Calculated properties

AgCuCdSiTe4 [I-4] by r²SCAN → incompressibility 48 GPa
ordered MoTe0.5Se1.5 [P3m1] by r2SCAN+rVV10 → max. principal κL (300 K, BTE, r2SCAN) 38.55 W m⁻¹ K⁻¹